Simulation summary

r2SCAN predicts that hexagonal Sn$_2$Al$_3$CuSc$_3$ (P-62m, No. 189) (remark: metallic, and in good metals electrons carry most of the heat) has a bulk over shear modulus of 1.71, a longitudinal sound speed of 5.59 km/s, a transverse sound speed of 3.20 km/s, a mean sound speed of 3.56 km/s, a Debye temperature of 395 K and a minimum lattice thermal conductivity of 0.93 W/(m K). r2SCAN+U gives Cu3Mn2O8 (P-1) a bulk over shear modulus of 2.12, a longitudinal sound speed of 5.13 km/s, a transverse sound speed of 2.76 km/s, a mean sound speed of 3.08 km/s, a Debye temperature of 406 K and a minimum lattice thermal conductivity of 1.2 W/(m K). r2SCAN gives Ca6Ag5Bi (Immm) (remark: metallic, and in good metals electrons carry most of the heat) a bulk over shear modulus of 1.94, a longitudinal sound speed of 3.60 km/s, a transverse sound speed of 1.99 km/s, a mean sound speed of 2.22 km/s, a Debye temperature of 223 K and a minimum lattice thermal conductivity of 0.48 W/(m K). r2SCAN+rVV10 gives triclinic C$_{13}$H$_{16}$N$_4$O$_3$ (P-1, No. 2) a bulk over shear modulus of 2.57, a longitudinal sound speed of 4.12 km/s, a transverse sound speed of 2.08 km/s, a mean sound speed of 2.34 km/s, a Debye temperature of 336 K and a minimum lattice thermal conductivity of 1.1 W/(m K). r2SCAN gives orthorhombic In$_2$IrSr (Cmcm, No. 63) (remark: metallic, and in good metals electrons carry most of the heat) a bulk over shear modulus of 2.21, a longitudinal sound speed of 3.34 km/s, a transverse sound speed of 1.77 km/s, a mean sound speed of 1.98 km/s, a Debye temperature of 204 K and a minimum lattice thermal conductivity of 0.46 W/(m K). r2SCAN gives rhombohedral NpCs$_6$O$_6$ (R-3, No. 148) a bulk over shear modulus of 1.72, a longitudinal sound speed of 2.73 km/s, a transverse sound speed of 1.56 km/s, a mean sound speed of 1.74 km/s, a Debye temperature of 177 K and a minimum lattice thermal conductivity of 0.38 W/(m K). r2SCAN predicts that tetragonal Cu$_4$Rh$_3$ (I4/mmm, No. 139) (remark: metallic, and in good metals electrons carry most of the heat) has a bulk over shear modulus of 2.66, a longitudinal sound speed of 5.33 km/s, a transverse sound speed of 2.67 km/s, a mean sound speed of 2.99 km/s, a Debye temperature of 383 K and a minimum lattice thermal conductivity of 1.1 W/(m K). r2SCAN predicts that MgAg2 (Cmcm) (remark: metallic, and in good metals electrons carry most of the heat) has a bulk over shear modulus of 3.61, a longitudinal sound speed of 3.84 km/s, a transverse sound speed of 1.73 km/s, a mean sound speed of 1.95 km/s, a Debye temperature of 223 K and a minimum lattice thermal conductivity of 0.60 W/(m K).